Relaxed structures from a DFT study of the aqueous cleavage of the Si-O bond of Si(GeH3)3-OH (a cluster model of SiGe) by HF2⁻; 3 further explicit waters

They can include metastable forms and fragments. Learned potentials proposed many of the starting structures.

The reactants' complex (2 F, 3 Ge, 17 H, 4 O and 1 Si atoms, charge -1, singlet), relaxed in B3LYP-D4 in a continuum of water:
27
pbc="F F F"
Ge 1.813 -0.347 -1.81
Si 1.1 -0.994 0.389
Ge 1.946 -3.183 0.858
Ge 1.991 0.578 1.965
O -0.568 -1.049 0.483
F -3.018 1.711 -1.634
F -4.129 1.279 0.337
O -1.651 1.114 1.567
O -1.939 -0.774 -1.997
O -0.755 2.661 -0.554
H 1.298 1.058 -2.198
H 1.334 -1.336 -2.894
H 3.357 -0.302 -1.861
H 1.351 -4.231 -0.109
H 1.607 -3.622 2.3
H 3.481 -3.206 0.698
H 1.592 2.027 1.616
H 3.533 0.495 1.959
H 1.502 0.279 3.399
H -1.016 -0.267 0.924
H -3.638 1.486 -0.59
H -1.242 1.747 0.929
H -2.596 1.115 1.304
H -1.471 -0.922 -1.149
H -2.324 0.125 -1.907
H -0.009 2.202 -0.972
H -1.551 2.355 -1.052

The products' complex (2 F, 3 Ge, 17 H, 4 O and 1 Si atoms, charge -1, singlet), relaxed in B3LYP-D4 in a continuum of water:
27
pbc="F F F"
Ge -0.123 1.336 -1.612
Si -1.049 -0.606 -0.551
Ge -2.985 -1.604 -1.547
Ge -0.225 -1.571 1.486
O 1.607 1.604 2.538
F 0.068 -1.707 -1.478
F -2.171 0.506 0.383
O -1.118 2.216 2.178
O 2.727 -1.408 -1.193
O 3.038 0.944 0.214
H 0.295 2.434 -0.605
H 1.104 1.048 -2.508
H -1.191 1.993 -2.526
H -3.909 -2.234 -0.473
H -3.852 -0.551 -2.283
H -2.67 -2.72 -2.572
H 1.318 -1.561 1.584
H -0.772 -0.908 2.771
H -0.637 -3.065 1.552
H 0.664 1.791 2.337
H -1.527 1.611 1.519
H 2.871 1.634 -0.445
H -1.18 3.095 1.776
H 3.035 -2.151 -0.652
H 1.761 -1.562 -1.304
H 2.904 0.096 -0.276
H 2.019 1.339 1.686

An intermediate (2 F, 3 Ge, 17 H, 4 O and 1 Si atoms, charge -1, singlet), relaxed in B3LYP-D4 in a continuum of water:
27
pbc="F F F"
Ge 0.232 -1.991 -2.377
Si 0.05 0.21 -1.435
Ge -2.031 0.864 -0.425
Ge 1.811 1.827 -1.612
O 0.737 -0.358 0.231
F -0.521 0.779 -3.052
F 2.964 -1.232 0.267
O 0.786 1.401 2.296
O -1.183 -0.085 3.51
O -0.862 -2.1 1.66
H 1.385 -2.082 -3.41
H -1.049 -2.395 -3.153
H 0.491 -3.114 -1.34
H -1.836 1.848 0.756
H -2.81 -0.341 0.164
H -2.999 1.558 -1.416
H 2.742 1.942 -0.381
H 2.724 1.539 -2.831
H 1.23 3.243 -1.858
H 0.177 -1.035 0.686
H 1.994 -0.851 0.248
H 0.446 2.251 1.979
H 0.807 0.821 1.49
H -2.033 0.362 3.377
H -0.51 0.529 3.122
H -1.681 -2.168 1.146
H -1.06 -1.424 2.356
